DFT results

[LAK on r²SCAN geometries] non-crystalline In–Ga–Zn oxide with [In]:[Ga]:[Zn] = 4:1:1, Ga atom (bonded to 4 O; 3.90 Å from the defect) at an O vacancy (charge +2; the missing O was bonded to 4 In; nearest metals In at 2.0 Å, In at 2.6 Å, In at 2.6 Å, In at 2.7 Å and In at 3.6 Å) (remark: such values missed their lab check; a learned potential made the glass; includes a lasting rearrangement of the glass): ⁷¹Ga QCC (C_Q) = 7.4 MHz
[r²SCAN on r²SCAN+rVV10 geometries] surface-fluorinated bixbyite In2O3(111) (3.4 F_br/nm²), surface F atom (bonded to Si of the adsorbate; 0.3 Å above the adsorbate-free surface's top heavy atom) beside reacted SiMe3Cl (split into C3H9FSi (with F from the slab, with no bond to the surface) and Cl (on In)), coverage 0.56 per nm² (remark: other products may be lower): ground-state Bader charge of F = -0.88 e, net Bader charge of the core-ionized fluorine atom, core-hole charge included = -0.07 e
[r²SCAN on HSE06 geometries] 4H-SiC, Ti-O pair (Ti_{Si}–O_{i}), 4H polytype, charge -1, spin 1/2, on the quasi-cubic site of Si, about Cs symmetry, nucleus: C with 4 Si at 1.87 to 1.89 Å, 3.5 Å from the atom with the most spin, mean of 2 alike (remark: this charge is never the stable one; sensitive to the k-mesh; in a test radical the isotropic part was over 25% off the all-electron value): A_iso(¹³C) = 25.0 MHz, b(¹³C) (where A∥ = a + 2b) = 0.80 MHz
[HSE] baddeleyite-type HfO2, Y-H pair (Y_{Hf}–H_{i}), charge +1, spin 1/2, about C1 symmetry, nucleus: Y with 7 O at 2.16 to 2.39 Å, part of the defect, 2.39 Å from the atom with the most spin (remark: the isotropic part lacks core polarization): ⁸⁹Y HFC principal value (smallest in magnitude) = 2.45 MHz, ⁸⁹Y hyperfine A-tensor eigenvalue of second-largest magnitude = 2.64 MHz, largest-magnitude principal value of the ⁸⁹Y hyperfine tensor = 2.79 MHz